First-principles data

RPBE gives NbPd2 in Immm (remark: not checked against measurements) a ballistic conductance per area (across the (111) plane) of 0.971 ×10¹⁵ S/m² and a ballistic conductance per area (mean over all planes) of 0.851 ×10¹⁵ S/m².
DFT (r2SCAN) predicts that tetragonal lanthanum ruthenium arsenide LaRu2As2 in I4/mmm (r2SCAN-optimized geometry) has a ballistic conductance per area (across the (001) plane) of 0.663 ×10¹⁵ S/m², a ballistic conductance per area (across the (100) plane) of 0.387 ×10¹⁵ S/m², a ballistic conductance per area (across the (110) plane) of 0.373 ×10¹⁵ S/m², a ballistic conductance per area (across the (101) plane) of 0.447 ×10¹⁵ S/m² and a ballistic conductance per area (across the (111) plane) of 0.414 ×10¹⁵ S/m².
hybrid DFT (HSE06) predicts that MgCuSn in F-43m (remark: not checked against measurements) has a ballistic conductance per area (across the (001) plane) of 0.703 ×10¹⁵ S/m², a ballistic conductance per area (across the (110) plane) of 0.686 ×10¹⁵ S/m², a ballistic conductance per area (across the (111) plane) of 0.712 ×10¹⁵ S/m² and a ballistic conductance per area (mean over all planes) of 0.700 ×10¹⁵ S/m².
hybrid DFT (HSE06) predicts that orthorhombic TiNiSi in Pnma (r2SCAN structure, axes b < a < c) has a ballistic conductance per area (across the (001) plane) of 0.0428 ×10¹⁵ S/m², a ballistic conductance per area (across the (100) plane) of 0.0432 ×10¹⁵ S/m², a ballistic conductance per area (across the (010) plane) of 0.0677 ×10¹⁵ S/m², a ballistic conductance per area (across the (110) plane) of 0.0634 ×10¹⁵ S/m², a ballistic conductance per area (across the (101) plane) of 0.0417 ×10¹⁵ S/m² and a ballistic conductance per area (across the (011) plane) of 0.0631 ×10¹⁵ S/m².